DFT results

We ran DFT (r2SCAN) on orthorhombic Y6Co2Ga (No. 71) (remark: the magnetic order is undecided) and found that its net magnetic moment μ is 0.00 μB/atom.
We ran r2SCAN+rVV10 on trigonal Tl2GeAs2S6 (No. 147) and found that its net magnetic moment μ is 0.00 μB/atom.
We ran DFT (r2SCAN) on cubic Rb2NaBiF6 (No. 225) and found that its net magnetic moment μ is 0.00 μB/atom.
When tetragonal ordered Mg0.5Zn0.5GeAs2 (No. 82) is calculated with hybrid DFT (HSE06), the net magnetic moment μ is 0.00 μB/atom.
When orthorhombic MnFeP (No. 62) is calculated with DFT (r2SCAN), the net magnetic moment μ is 1.33 μB/atom.
When BaLu2O4 (Pnma) is calculated with r2SCAN+rVV10, the net magnetic moment μ is 0.00 μB/atom.
When L12 Pt3In (Pm-3m) is calculated with DFT (r2SCAN), the net magnetic moment μ is 0.00 μB/atom.
We ran DFT (r2SCAN) on Na2NiH5 (P4/mmm) and found that its net magnetic moment μ is 0.00 μB/atom.
We ran r2SCAN+U+rVV10 on Cs2Mg(SO4)2·6H2O (P21/c) and found that its net magnetic moment μ is 0.00 μB/atom.
We ran DFT (r2SCAN) on orthorhombic CuAsTe (No. 62) and found that its net magnetic moment μ is 0.00 μB/atom.
We ran r2SCAN+rVV10 on tetragonal Zn5In2Te8 (No. 119) and found that its net magnetic moment μ is 0.00 μB/atom.
We ran DFT (r2SCAN) on monoclinic RuGe2 (No. 12) and found that its net magnetic moment μ is 0.00 μB/atom.
When rhombohedral HfTaC2 (No. 166) is calculated with DFT (r2SCAN), the net magnetic moment μ is 0.00 μB/atom.
When cubic In7Te (No. 225) is calculated with vdW-DF-cx, the net magnetic moment μ is 0.00 μB/atom.
When A15 Ta3Sb is calculated with DFT (r2SCAN), the net magnetic moment μ is 0.00 μB/atom.
When monoclinic YScSi2O7 (No. 5) is calculated with DFT (r2SCAN), the net magnetic moment μ is 0.00 μB/atom.
When cubic AlF3 (No. 221) is calculated with DFT (r2SCAN), the net magnetic moment μ is 0.00 μB/atom.
We ran DFT (r2SCAN) on rhombohedral Cu3NiCr8S16 (No. 160) and found that its net magnetic moment μ is 0.69 μB/atom.
When Hf3Pt4Sb4 (P-43m) is calculated with DFT (r2SCAN), the net magnetic moment μ is 0.00 μB/atom.
We ran r2SCAN+U on monoclinic ZnMoO4 (No. 13) and found that its net magnetic moment μ is 0.00 μB/atom.
When orthorhombic ScZnAl (No. 71) is calculated with DFT (r2SCAN) (remark: the magnetic order is undecided), the net magnetic moment μ is 0.05 μB/atom.
We ran DFT (r2SCAN) on cubic CaCu3Pt4O12 (No. 204) and found that its net magnetic moment μ is 0.00 μB/atom.
When orthorhombic Ba2CaO3 (No. 70) is calculated with DFT (r2SCAN), the net magnetic moment μ is 0.00 μB/atom.
When Ge5Te6 (R-3m) is calculated with r2SCAN+rVV10, the net magnetic moment μ is 0.00 μB/atom.
We ran DFT (r2SCAN) on Co2Ge (Pnma) (remark: the magnetic order is undecided) and found that its net magnetic moment μ is 0.57 μB/atom.
We ran r2SCAN+U on alpha-Co2P2O7 and found that its net magnetic moment μ is 0.00 μB/atom.
We ran DFT (r2SCAN) on In2BiAs (I-42d) and found that its net magnetic moment μ is 0.00 μB/atom.
We ran DFT (r2SCAN) on tetragonal Pd3Ge (No. 140) and found that its net magnetic moment μ is 0.00 μB/atom.
When Na2BeCl4 (Pnma) is calculated with DFT (r2SCAN), the net magnetic moment μ is 0.00 μB/atom.
We ran DFT (r2SCAN) on tetragonal LaMnRhSi2 (No. 119) and found that its net magnetic moment μ is 0.00 μB/atom.
We ran DFT (r2SCAN) on Sr2IrNbO6 (C2/m) and found that its net magnetic moment μ is 0.00 μB/atom.
We ran r2SCAN+rVV10 on Magnéli phase V5O9 (No. 2) and found that its net magnetic moment μ is 0.50 μB/atom.